We ran DFT-r2SCAN on AlO9V3 [C2/c, monoclinic] and found that its enthalpy of formation is -2.6 eV atom⁻¹.
We ran DFT-r2SCAN on CoGaY [Pnma, orthorhombic] (no spin) and found that its ρ_calc is 6.89 g/cc, its atomisation energy per atom is 4.31 eV atom⁻¹ and its total DOS at the Fermi energy is 0.67 per eV per atom.
When BaGaGe [P6_3/mmc, hexagonal] is calculated with DFT-r2SCAN, the atomic volume is 28 Å^3/atom.
We ran DFT-r2SCAN on ErHf2Sn [Cmcm] and found that its modulus of elasticity in shear is 53 GPa and its elastic modulus is 133 GPa.